Calculated properties

Compound & Space group & Method & Shear modulus [GPa] & Tensile modulus [GPa] \\
\hline
K2Cu4O3 & I4/mmm & r²SCAN+U & 12 & 31 \\
Sn₂Sb & I4₁/amd & r²SCAN+rVV10 & 28 & 72 \\
In5GaO8 & F-43m & r²SCAN+rVV10 & 40 & 110 \\
GaHfTe & P4/nmm & r²SCAN+D4 & 61 & 151 \\
PbPt₂O₆ & Pbcn & r2SCAN & 74 & 197 \\
YTaRu₄Sn₂ & P4/mmm & r2SCAN & 110 & 278 \\
Cd₂AsI & I4̄2d & r2SCAN & 10 & 28 \\
Mg₂Hf₂Te₄IBr₃ & P3̄m1 & r²SCAN+rVV10 & 14 & 35 \\
CuNb₃O₈ & P1̄ & r2SCAN & 47 & 128 \\
Li₄UO₅ & I4/m & r2SCAN & 55 & 137 \\
BaZn2(AsO4)2 & R-3 & r2SCAN & 39 & 98 \\
ScIr₂Al & Fm3̄m & r2SCAN & 121 & 305 \\